First-principles data

monoclinic HfO2, H-Zr pair (H_i–Zr_Hf), charge 0, spin 1/2, about C1 symmetry, nucleus: Hf with 7 O at 2.04 to 2.26 Å, 5.67 Å from the atom with the most spin by DD-PBE0 on HSE06 geometries (remark: hardly checked against measurements for such a metal; this charge is never the stable one; the isotropic part lacks core polarization) → isotropic ¹⁷⁷Hf hyperfine coupling a 8.76 MHz, axial ¹⁷⁷Hf hyperfine coupling b (A∥ = a + 2b) -0.22 MHz